Calculated properties

crystal, symmetry, system, functional, remark, result
subsurface H_i in Rh(100), -, "weakest-bound H at 15.5 atoms/nm² (9/cell), most stable subsurface site at depth ≤ 2.15 Å, others still adsorbed", rev-vdW-DF2, -, "largest displacement of a host atom (in the cell, from all its H atoms together) 0.12 Å; strain energy of the host lattice (in the cell, from all its H atoms together) 0.18 eV"
gallium nitride (GaN), -, "iron-fluorine pair (Fe_Ga–F_N), charge +2, spin 5/2, about Cs symmetry, nucleus: F with 1 Fe at 2.10 Å and 3 Ga at 2.21 to 2.31 Å, part of the defect, 2.1 Å from the atom with the most spin", DFT-HSE06, -, net spin on the atom (in its Voronoi cell) 0.065 electrons; net s spin on the atom (in its PAW sphere) 0.003 electrons; net p spin on the atom (in its PAW sphere) 0.041 electrons
germanium vacancy close to the Ge(001)/HfO2 interface, -, "4.7 Å inside the Ge at interface 1, the upper (001) face against HfO2, a site bonded to 4 Ge, Fermi level at Ge VBM, with Ge as reservoir", DFT-r2SCAN, one site in one model; not checked against measurements, formation energy (charge +2) 3.66 eV; formation energy (charge +1) 3.15 eV; formation energy (charge 0) 2.73 eV; formation energy (charge -3) 3.23 eV
amorphous In-Ga-Zn oxide (In:Ga:Zn = 10:1:1), -, "In atom (bonded to 5 O; 3.70 Å from the defect) at an O vacancy holding one H (charge -1; as H on metal; the missing O was bonded to 4 In; nearest metals In at 2.0 Å, In at 2.0 Å, In at 2.5 Å, In at 2.5 Å and Zn at 3.4 Å)", DFT-r2SCAN, "such values missed their lab check, which had only other elements; a learned potential made the glass; it may ionize in a larger cell; metals trap two of the electrons, and in HSE06 such forms are almost never as stable as charge +1", quadrupole coupling C_Q of ¹¹⁵In 149 MHz; field-gradient asymmetry η 0.33
elementary reaction Ir(acac)3(ads) → Ir(acac)2(ads) + acac(ads) on the Ir(100) surface, -, acac: acetylacetonate, r2SCAN+rVV10//rev-vdW-DF2, this method puts whole depositions too far uphill, reaction energy (each species adsorbed separately) -2.56 eV
monoclinic hafnium oxide, #14, "niobium-lutetium pair (Nb_Hf–Lu_Hf), charge -1, spin 1/2, about C1 symmetry, nucleus: Hf with 7 O at 2.01 to 2.27 Å, 3.4 Å from the atom with the most spin", DFT-HSE06, -, net spin on the atom (in its Voronoi cell) 0.006 electrons; net d spin on the atom (in its PAW sphere) 0.005 electrons
hexagonal titanium (Ti), #194, "phosphorus interstitial, P_P2 = 1 bar, solid solution only, compounds not considered", r2SCAN+rVV10 on rescaled r2SCAN geometries, "not checked against measurements; beyond the dilute limit, so only a formal value", log10 of the solubility in P atoms per host atom (100 °C) 25.1; log10 of the solubility in P atoms per host atom (400 °C) 11.7; log10 of the solubility in P atoms per host atom (800 °C) 5.6
α-cristobalite SiO2(101) with a single-silanol density of 4.9 nm⁻², -, "band of the Si-O stretch of O bonded to Mo and Si (mixed with the Mo-O stretch of O bonded to Mo and Si; one mode per cell) at the reacting site after the step O-MoCl4* + H2S → O-MoCl3(SH)* + HCl (earlier: MoCl5 binds at O-H and loses Cl as HCl), lateral cell size 1.6 nm²", rev-vdW-DF2, not checked against measurements; the product may have lower forms, "infrared intensity (per cell, field normal to the surface) 440 km/mol"
Re2 cluster adsorbed on clean RuO2(110), -, "lowest-energy structure found, surface reactions included", DFT-PBEsol, "the same calculation in r2SCAN+rVV10 missed its lab check; it reacts with the surface, and a lower structure may well be missing; the slab's magnetism may be an artefact", binding energy per atom against isolated adatoms (positive if bound) 0.05 eV; energy per atom relative to the bulk metal 0.89 eV; binding energy per atom against free atoms (positive if bound) 7.90 eV
Rh at the Σ5 (310)[001] symmetric tilt grain boundary in bcc Mo, -, one solute atom per 0.78 nm², DFT-PBEsol, only its sign in r2SCAN was checked against measurements, Rice-Wang change in the work of separation per solute atom (negative if embrittling) (solute at its most stable site on either fracture surface) -0.52 eV
an N vacancy with added O near the interface of Si3N4 on the polar faces of Al0.25Ga0.75N, -, "3.9 Å into the Al0.25Ga0.75N from interface 1, the metal face, (0001), of Al0.25Ga0.75N against Si3N4", HISS, one site in one model; not checked against measurements, "passivation reaction energy (negative if exothermic) exchanging atoms with O2 molecules (Fermi level at mid-gap of Al0.25Ga0.75N) -5.53 eV; passivation reaction energy (negative if exothermic) from H2O, releasing H2 (Fermi level at mid-gap of Al0.25Ga0.75N) -2.78 eV"
surface step Al(C2H5)I2* → AlI2* + C2H5* on aluminum/copper-terminated θ-CuAl2(101), -, -, RPBE//rev-vdW-DF2, this method puts whole depositions too far uphill, reaction energy (each species adsorbed separately) 0.20 eV
a-Ga-Zn-O (cation ratio Ga:Zn = 5:1), -, "Ga atom (with a share of the trapped electrons; neighbours O at 1.87, 1.89 and 1.94 Å; nearest metal Ga at 2.40 Å; 1.61 Å from the defect) at an O vacancy (charge 0; the missing O was bonded to 2 Ga and 1 Zn; nearest metals Ga at 1.6 Å, Ga at 1.7 Å, Zn at 2.6 Å, Ga at 3.0 Å and Ga at 3.3 Å)", DFT-r2SCAN, such values missed their lab check; a learned potential made the glass, quadrupole coupling C_Q of ⁷¹Ga -19.5 MHz; field-gradient asymmetry η 0.75
wz-ZnO with a cation-site Cd concentration of 8.33%, -, "(0001) monodomain film, in-plane biaxial strain -2%, a single quasi-random Zn44Cd4O48 configuration", DFT-PBEsol, "the same calculation in r2SCAN+rVV10 missed its lab check; the gap is narrow, which makes responses unsure", "piezoelectric constant d33,f of a clamped film (along its normal) 4.33 pm/V"
coherent periodic TiO2/ZrO2 multilayer in the anatase structure with (100)-oriented layers, -, "period of 2 and 2 cation planes, zero-stress cell, symmetry P2/c, ideal anatase frame", r2SCAN+rVV10, this method missed its lab check, soft-mode frequency along a 253 cm-1; soft-mode frequency along b 83 cm-1; soft-mode frequency along c 185 cm-1; soft-mode share of the ionic permittivity along a 0.39; soft-mode share of the ionic permittivity along b 0.20; soft-mode share of the ionic permittivity along c 0.22
hexagonal osmium (Os), #194, substitutional sodium atom, optB86b-vdW on r2SCAN geometries, not checked against measurements, solution energy (against bulk Na) 3.57 eV
"a 4-atom Re cluster on bare CoSi2(111), ending in a Si-Co-Si trilayer", -, -, r2SCAN+rVV10, "this method missed its lab check; reactions weren't searched for, so a lower one may exist", "energy of a form that breaks surface bonds, relative to the lowest intact form -1.27 eV"
cubic purple plague (AuAl2), #225, "P trapped at a vacancy of Al, P with 4 Au and 6 Al neighbors, including Al vacancy formation, chemical potentials from gaseous P2 for P and the pure element for Al", RPBE on rescaled r2SCAN geometries, not checked against measurements, solution energy (without zero-point energy) 0.71 eV; solution energy (with zero-point energy from r2SCAN) 0.73 eV
gas-phase ligand exchange Ru(Me-amd)2(CO)2 + BCl3 → Ru(Me-amd)Cl(CO)2 + BCl2N(C(CH3)(NCH3))(CH3), -, "Me-amd: N,N'-dimethylacetamidinate", ωB97M-V//ωB97X-D3(BJ) (ωB97X-V for some structures), not checked against measurements, reaction enthalpy at 298 K -27.1 kJ/mol; Gibbs energy of reaction at 100 °C and 1 bar -38.5 kJ/mol; Gibbs energy of reaction at 200 °C and 1 bar -42.0 kJ/mol; Gibbs energy of reaction at 300 °C and 1 bar -45.5 kJ/mol; Gibbs energy of reaction at 400 °C and 1 bar -49.1 kJ/mol
zircon-type hafnium silicate, -, "phosphorus-nitrogen pair (P_Si–N_O), charge 0, Cs symmetry, local vibrational mode: the 2nd highest of 2, in a phonon gap", DFT-r2SCAN, "its lab check passed, but had no case like this; may lie within the host's longitudinal optical band", isotope shift of the harmonic wavenumber (¹⁵N in place of ¹⁴N at the defect's N) -5.4 cm-1
(CH3)2NNH2* dissociation to CH3N(CH2)NH2* + H* on CH3/Ru(0001) with 5.9 CH3 species/nm², -, simulation cell of 1.02 nm² in the surface plane, harmonic transition-state theory on optB88-vdW//rev-vdW-DF2, "the same calculation in rev-vdW-DF2 missed its lab check on clean surfaces' barriers; may be too fast, as any rise to the separated fragments isn't counted", log10 of the forward rate constant in s⁻¹ (200 °C) 6.7; log10 of the forward rate constant in s⁻¹ (300 °C) 7.5; log10 of the forward rate constant in s⁻¹ (400 °C) 8.2
amorphous oxide with a metal composition of In:Ga:Zn = 5:1:3, -, "O atom (neighbours Zn at 1.97 Å (which has 5 O), In at 2.12 Å (5 O), In at 2.14 Å (5 O), Zn at 2.27 Å (5 O)), undefected host, quenched structure no. 6, broadening width 1 eV, energies corrected to reproduce the experimental peak in ZnO", r2SCAN with half a core hole, not checked against measurements; a learned potential made the glass, peak cross-section of the O K-edge absorption (1st of 3 peaks) 0.90 Mb; peak cross-section of the O K-edge absorption (2nd of 3 peaks) 0.71 Mb; peak cross-section of the O K-edge absorption (3rd of 3 peaks) 0.95 Mb
gallium arsenide (GaAs), -, "diffusion of interstitial molybdenum, path: the lowest for long-range travel, charge 0", DFT-HSE06, a change of spin could lower the barrier; the same calculation in r2SCAN missed its lab check, lowest principal value of the saddle's elastic dipole less the ground state's orientation average (positive if it expands the crystal) 4.6 eV; middle principal value of the saddle's elastic dipole less the ground state's orientation average (positive if it expands the crystal) 10.5 eV; highest principal value of the saddle's elastic dipole less the ground state's orientation average (positive if it expands the crystal) 11.4 eV
single Ta adatom at a close-packed step on the Nb(110) surface, -, -, r2SCAN+rVV10, this method missed its lab check on barriers; the program warned about an electronic state; the slab's magnetism may be an artefact, hopping barrier on the upper terrace 0.353 eV; Ehrlich-Schwoebel barrier by a hop (descent saddle less terrace saddle) 1.327 eV; Ehrlich-Schwoebel barrier by exchange (descent saddle less terrace saddle) -0.301 eV